Calculated properties

compound & case & method & remark & result \\
\hline
O interstitial near the amorphous Al$_2$O$_3$/amorphous In$_3$GaZn$_2$O$_8$ interface & at a depth of 5.6 Å in amorphous Al$_2$O$_3$ from interface 1, bonded to 1 Al + 1 O for q = 0 and to 3 Al for q = -2 & HISS & one site in one model; a metastable level in HSE06; the defect moves or rebonds away from this site; its depth differs with its charge; the same calculation in HSE06 missed its lab check & ε(0/-1) − E$_{VBM}$, a-In$_3$GaZn$_2$O$_8$ 2.82 eV; ε(-1/-2) − E$_{VBM}$, a-In$_3$GaZn$_2$O$_8$ 2.33 eV \\
F interstitial near the amorphous HfO$_2$/amorphous In$_3$GaZn$_2$O$_8$ interface & 0.6 Å inside a-HfO$_2$ from interface 2, Hf coordination number 1 (q = +1) and 2 (q = -1) & DFT (r2SCAN) & one site in one model; a metastable level in HSE06; includes a wider rearrangement of the stack; involves a charge at which the stack's own anions bond to each other; not converged with the cell's size; the same calculation in HSE06 missed its lab check & ε(+1/0) − E$_{VBM}$, a-In$_3$GaZn$_2$O$_8$ 0.39 eV \\